α-cristobalite SiO2(101) with 4.9 single silanols per nm², surface O atom (bonded to Si, and to Sn of the adsorbate; 0.4 Å below the adsorbate-free surface's top heavy atom) beside the adsorbed product of the step Sn-O-H* + HfCl4 → Sn-O-HfCl3* + HCl (earlier: SnCl4 binds at O-H and loses Cl as HCl, then H2O replaces the grafted group's Cl with OH, releasing HCl (three times)), coverage 0.61 per nm²; r²SCAN on r²SCAN+rVV10 geometries (remark: the product may have lower forms); ground-state q_Bader(O) -1.45 e; q_Bader(O) with the core hole (hole charge included) -0.83 e